intermetallic Mn2PtNi3 (P4/mmm) by PBEsol -> heat of formation 0.0 eV per atom
PbFCl-type LaSeF (P4/nmm) by r²SCAN -> heat of formation -3.4 eV per atom
intermetallic CaCoSn (P4/nmm) by r²SCAN (remark: doubtful: it includes the strain energy of another functional's geometry) -> heat of formation -0.3 eV per atom
intermetallic ZrPd2Ga (P6_3/mmc) by LDA (remark: doubtful: it includes the strain energy of another functional's geometry) -> heat of formation -0.8 eV per atom